Simulation summary

Compound; Space group; Case; Theory; Remark; Anisotropic ¹⁸³W hyperfine coupling constant b (A∥ = a + 2b) [MHz]
diamond-cubic Ge; -; substitutional tungsten, at the measured lattice, charge 0, spin 1, about Td symmetry, nucleus: W with 4 Ge at 2.48 Å, part of the defect and with the most spin; r²SCAN on HSE06 geometries; "transition-metal guests' couplings missed their lab check; the orbital term is left out, and may be large; the isotropic part lacks core polarization; in a test radical the isotropic part was over 25% off the all-electron value"; 0.00
monoclinic HfO2; P21/c; zirconium atom occupying a hafnium lattice site paired with a tungsten atom occupying a hafnium lattice site, charge +1, spin 1/2, about C1 symmetry, nucleus: W with 7 O at 1.91 to 2.21 Å, part of the defect and with the most spin; r²SCAN on HSE06 geometries; "transition-metal guests' couplings missed their lab check; the orbital term is left out, and may be large; the isotropic part lacks core polarization; in a test radical the isotropic part was over 25% off the all-electron value"; 33.9
GaInO4Zn; P2/m; tungsten atom occupying an indium lattice site, Ga and Zn ordered in rows, charge +1, spin 1, on the In site with 6 O at a mean 2.19 Å, about C2h symmetry, nucleus: W with 6 O at 2.02 to 2.13 Å, part of the defect and with the most spin; PBEsol on HSE06 geometries; "transition-metal guests' couplings missed their lab check; sensitive to the k-mesh; rough, as it's sensitive to the k-mesh; the orbital term is left out, and may be large; the isotropic part lacks core polarization"; 15.2